Simulation summary

A substitutional In impurity at the Ga site paired with a substitutional Fe impurity at the Ga site in GaN (charge 0, spin 5/2, about Cs symmetry, nucleus: Ga with 4 N at 1.94 to 1.95 Å, 3.24 Å from the atom with the most spin, mean of 2 alike) was studied in r2SCAN on HSE06 geometries, where its e²qQ/h for ⁶⁹Ga equals -3.88 MHz and its site spin magnetisation (Voronoi-cell integration) equals 0.010 electrons.